Computed values

CoGaGe (space group P21/m), (012) surface, no spin
functional: DFT-r2SCAN
surface formation energy: 1.04 J/m²

MgAl2GeN4 (space group Pmn2_1), (230) surface
functional: r²SCAN+rVV10
surface formation energy: 2.34 J/m²

CdIn4Sb4S (space group Cm), (30-2) surface
functional: r²SCAN+rVV10
surface formation energy: 0.54 J/m²

CrO(PO4) (space group P4/n), (001) surface
functional: r²SCAN+rVV10
surface formation energy: 0.23 J/m²